Calculated properties

* bare Mo(110) surface, reaction Mo(PhEt)2 → C16H19Mo* + H* (by C-H scission; Mo(PhEt)2 = bis(ethylbenzene)molybdenum) at a full inhibitor layer of aniline (bound by aniline → C6H6N* + ½ H2; 2.6 per nm²), 1.54 nm² supercell, gas pressure 10 Pa: transition-state theory on rev-vdW-DF2//r2SCAN+rVV10 (remark: not checked against measurements; a spectator ligand has slipped on or left its metal; an unconfirmed saddle; other bonds change too; the inhibitors move aside, over an unknown barrier; with estimated vibrations) log10 kr (reverse reaction, kr in s⁻¹) at 250 °C -4.2